{"formula": "Fe_3 cluster on 1L-MoSe₂", "xc": "r2SCAN+rVV10", "remark": "this method missed its lab check; reactions weren't searched for, so a lower one may exist", "energy of a form that breaks surface bonds, relative to the lowest intact form [eV]": -3.15}
{"formula": "Pd_4 cluster adsorbed on Ag(111)", "xc": "r2SCAN+rVV10", "remark": "this method missed its lab check; reactions weren't searched for, so a lower one may exist", "energy of a form that breaks surface bonds, relative to the lowest intact form [eV]": -0.33}